Calculated properties

We ran LDA on WGeSi (Cm) (uniaxial strain ε = +2% along [010]) and found that its d_max from W to its first coordination shell is 2.716 Å and its mean transverse strain ε_trans is -0.289 %.
When W3Ni2Al4 (C222) (at 5 GPa) is calculated with PBEsol, the d_max from W to its first coordination shell is 3.091 Å and the change in cell volume is -2.461 %.
When TaW (Cmmm) (-4.5% uniaxial strain along [010]) is calculated with r2SCAN, the d_max from W to its first coordination shell is 2.832 Å and the mean transverse strain ε_trans is 1.792 %.
We ran PBEsol on VW2 (Fmmm) (+0.8% (001) biaxial strain) and found that its d_max from W to its first coordination shell is 3.154 Å and its out-of-plane strain ε_⊥ for the (001) orientation is -0.712 %.